First-principles data

Calculations on a neutral Hf interstitial in MgY2HfO6 (R3) (40-atom cell) with r2SCAN meta-GGA yield a maximum displacement of a host atom from its unrelaxed position of 1.942 Å.
With HSE06+D3(BJ), we obtain for Sb substituting for S (site 1 of 6) in WVS3Se (P3m1) (1 in 18) a DOS within ~0.4 eV of E$_F$ of 0.166 states/eV per atom, a spin polarisation in the vicinity of the Fermi level of -31.44 %, a total magnetization of the cell of 7.069 Bohr magnetons and a maximum local spin moment of 1.097 Bohr magnetons.
With HSE06 hybrid DFT, we obtain for KCsO$_8$BrCl (R3m) a volume per atom of 18.7 Å3/atom.
Calculations on neutral interstitial silver in AgNi$_3$La$_2$Si$_4$ (P$\bar{4}$m2) (30-atom cell, from the pure elements) with DFT (PBEsol) yield a formation energy of 2.03 eV.
With DFT (PBEsol), we obtain for VMgGe(100) (P4/nmm) (5.7 Å film) an E$_{vac}$ − E$_F$ of 4.16 eV.
Calculations on ZnRh$_3$W$_2$(110) (P4/mmm) (5.9 Å film) with DFT (PBEsol) yield an E$_{vac}$ − E$_F$ of 4.79 eV.
With r2SCAN meta-GGA, we obtain for Ag$_3$MnSe$_4$(100) (I$\bar{4}$2m) (8.8 Å film) a total magnetic moment per atom of 0.26 μB per atom.
Calculations on NiCo$_3$ (R$\bar{3}$m) with DFT (PBEsol) yield an isotropic aggregate V$_P$ of 6.549 km/s, a transverse sound velocity v$_t$ of the polycrystalline aggregate of 3.597 km/s and a Θ$_D$ (elastic) of 547.0 K.